Computed values

Compound  Space group  Case  Method  Energy relative to the unstrained cell [meV/atom]  Mean in-plane stress, positive in tension [GPa]
zircon-type HfSiO4  -  +3% biaxial strain in the (001) plane  r2SCAN+D3(BJ)  23.41  10.89
Rb2Ga2SiGe  P-6m2  +2% biaxial strain in the (0001) plane  DFT (LDA)  8.902  2.398